DFT results

LaN (lanthanum mononitride) (No. 194) (in the unit cell of YN) was studied in HSE06, where its DOS within ~0.2 eV of EF equals 0.086 states/eV per atom.

NaLi2VS2Se2 (Cmm2) was studied in LDA, where its electron effective mass equals 1.92 m0.

RbTaF3 (Pm-3m) (-0.75% biaxial strain in the (001) plane) was studied in PET-OMAD-S (machine-learned potential), where its lowest optical-branch frequency at the BZ center (negative for an imaginary mode) equals 68.82 cm^-1.

Within HSE06, Cs2PoI6 (No. 87) is found to have a theoretical VBM–CBM gap of 2.21 eV.

TaAs (I41md) (+0.5% uniaxial strain along [001]) was studied in SOGGA11, where its E_strained − E_unstrained equals 0.216 meV per atom and its stress along the uniaxial loading direction (positive for tension) equals 0.932 GPa.

Within PET-OMat-S (machine-learned potential), Ru2Al3 (I4/mmm) (+2% uniaxial strain along [100], other dimensions held) is found to have an E_strained − E_unstrained of 4.713 meV per atom and a stress along the uniaxial loading direction (positive for tension) of 5.388 GPa.

MgP2 (No. 33) was studied in LDA, where its average volume per atom equals 22.3 A^3/atom.

RuCoNiAl3 (No. 99) was studied in WC, where its DOS within ~0.2 eV of EF equals 0.393 states/eV per atom.

Within HSE06, MgZr3 (No. 194) is found to have a formation enthalpy of 0.08 eV per atom.

Within PBEsol, HgHf2Ti (No. 123) is found to have a formation enthalpy of -0.12 eV per atom.

Co2PtPdSi2 (No. 99) (uniaxially strained by +2.25% along [110], zero transverse strain) was studied in HSE06 (remark: without LO-TO splitting), where its highest Γ-point phonon frequency equals 433 cm^-1.

EuLaZnIn (No. 44) was studied in PBEsol, where its DOS within ~0.4 eV of EF equals 1.922 states/eV per atom, its degree of spin polarisation around EF equals 63.60 %, its ω_max(Γ) of the simulation cell equals 124.3 cm^-1 and its maximum local spin moment equals 6.871 μ_B.